DFT results

r2SCAN run on elemental silicon, substitutional Bi atom paired with an interstitial Cl atom, net spin 0 μB at charge +2 and 1 μB at charge +1 (remark: one charge is never the lowest (negative U); the pair isn't bound at some charges; such values missed their lab check) finished: Franck–Condon relaxation energy in charge state +2 after a vertical transition from charge state +1 = 0.19 eV, mean number of phonons emitted (Huang–Rhys factor) on relaxing in charge state +2 from the charge +1 geometry = 8.6, effective phonon energy at charge +2, +2/+1 configuration coordinate = 22 meV, effective phonon energy at charge +1, +2/+1 configuration coordinate = 14 meV, emission linewidth at 0 K for hole capture by the +1 charge state = 0.16 eV